Computed values

Crystal & Space group & Case & Theory & Remark & Maximum zone-center phonon frequency (no LO-TO splitting) [cm^-1] \\
\hline
MgZr$_4$Ag & P4/mmm, tetragonal & - & SevenNet-l3i5 (machine-learned potential) & without LO-TO splitting & 237 \\
NiNO$_2$F$_6$ & Cmmm, orthorhombic & under 1.5 GPa & rVV10 & without LO-TO splitting & 2307 \\
Li3CeBi2 & P-3m1 & - & PET-OMat-S (machine-learned potential) & without LO-TO splitting & 345 \\
CdZn3Hg2S5Se & Cm & +2.4% biaxial strain in the (001) plane & HSE06 & without LO-TO splitting & 307 \\
HfZrTiTe$_6$ & P3m1, trigonal & - & r2SCAN+rVV10 & without LO-TO splitting & 252 \\
Zn$_2$TeSe & Cm, monoclinic & (001)-plane biaxial strain: +2.4%, cell clamped out of plane & PBEsol & without LO-TO splitting & 218 \\
W$_2$Ag$_2$CuAl$_3$ & P4mm, tetragonal & - & PET-MAD-S 1.6 (machine-learned potential) & without LO-TO splitting & 389 \\
Y2PtNi & P4/mmm & - & HSE06 & without LO-TO splitting & 199 \\
RhPt$_2$Zn & Cmmm, orthorhombic & biaxial ε$_∥$ = -4.5%, (001) plane & PET-OMat-S (machine-learned potential) & without LO-TO splitting & 249 \\
LaGaSiN & P4/nmm, tetragonal & - & PBEsol & without LO-TO splitting & 814 \\
SrCo2In2 & I4/mmm & - & LDA & without LO-TO splitting & 321 \\
In$_2$Ga$_5$N$_4$As$_3$ & Cm, monoclinic & - & PBEsol & without LO-TO splitting & 600 \\
RbZn$_2$BO$_3$Cl$_2$ & R32, rhombohedral & under 6 GPa & PBEsol & without LO-TO splitting & 1278 \\
antiperovskite Sr3PbO & Pm-3m & +1% biaxial strain in the (110) plane & PET-OMAD-S (machine-learned potential) & without LO-TO splitting & 239 \\
LaPtNiSi & R3m, rhombohedral & - & PET-OMat-S (machine-learned potential) & without LO-TO splitting & 325 \\
CdBe$_5$S$_5$Se & P3m1, trigonal & - & PET-OMAD-S (machine-learned potential) & without LO-TO splitting & 642 \\
TaNb$_2$S$_6$H$_3$ & Cm, monoclinic & - & HSE06+D3(BJ) & without LO-TO splitting & 1562 \\
Cu2CdSiSSe3 & Cm & +1.6% uniaxial strain along [100], other dimensions held & HSE06 & without LO-TO splitting & 468 \\
Ba$_3$Mg$_2$Cu$_2$Bi$_4$ & P$\bar{3}$m1, trigonal & - & PBEsol & without LO-TO splitting & 231 \\
GaAl2N3 & I-4m2 & -3% uniaxial strain along [001] & PBEsol & without LO-TO splitting & 760 \\
vanadium(V) sulfide & P2$_1$/m, monoclinic & biaxial ε$_∥$ = +1%, (001) plane & r2SCAN+D3(BJ) & without LO-TO splitting & 559 \\
SrCuGe & I4$_1$md, tetragonal & - & PBEsol & without LO-TO splitting & 207 \\
Na$_2$InGaH$_4$ & Amm2, orthorhombic & - & PET-OMAD-S+D3(BJ) (machine-learned potential) & without LO-TO splitting & 1649 \\
Bi$_3$SbS$_3$Te$_3$ & Pm, monoclinic & uniaxial [010] strain of -2.4% & rVV10 & without LO-TO splitting & 223 \\
TiPdPtIn & F$\bar{4}$3m, cubic & - & HSE06 & without LO-TO splitting & 191 \\
nickel monoboride & P6$_3$/mmc, hexagonal & - & LDA & without LO-TO splitting & 1016 \\
Rb2KTlBr4 & P2/m & on the lattice of Rb2KTlI4 & PBEsol & without LO-TO splitting & 88 \\
zinc titanium nitride & I$\bar{4}$2d, tetragonal & - & PBEsol & doubtful: two programs disagree under PBEsol; without LO-TO splitting & 758 \\
Mn$_2$CoGa & P4mm, tetragonal & with the lattice vectors of Mn$_2$CoAl & PBEsol & doubtful; without LO-TO splitting & 281 \\
Sc$_6$YInO$_{12}$ & R$\bar{3}$, rhombohedral & - & r2SCAN & without LO-TO splitting & 662 \\
In$_2$Ga$_2$Se$_3$Te & Cm, monoclinic & biaxial ε$_∥$ = -1%, (100) plane & HSE06+D3(BJ) & without LO-TO splitting & 296 \\
ScRhCuAl & F$\bar{4}$3m, cubic & - & PET-OMAD-S (machine-learned potential) & without LO-TO splitting & 290 \\